Computed values

* ordered Bi2Se0.25S1.25Te1.5 (space group Pm, no. 6): LDA (remark: doubtful: it includes the strain energy of another functional's geometry) formation enthalpy -0.3 eV atom⁻¹
* Sn2SiSe3S (space group Cm, no. 8), Cm order with 39% unlike pairs: PBEsol formation enthalpy -0.4 eV atom⁻¹
* AuFe4Mo (space group F-43m, no. 216): PBEsol (remark: doubtful) formation enthalpy 0.0 eV atom⁻¹
* PtPdGeSi (space group P4mm): rSCAN formation enthalpy -0.4 eV atom⁻¹
* Hf3Pd2Al3 (space group P-62m): HSE06 formation enthalpy -0.6 eV atom⁻¹
* MoHf7 (space group I4/mmm, no. 139): LAK (remark: doubtful: it includes the strain energy of another functional's geometry) formation enthalpy 0.2 eV atom⁻¹
* SnZnCl6 (space group P3, no. 143): PET-MAD-S 1.6+D3(BJ) (machine-learned potential) formation enthalpy -1.2 eV atom⁻¹
* Pb7STe6 (space group R-3m, no. 166): r²SCAN formation enthalpy -0.5 eV atom⁻¹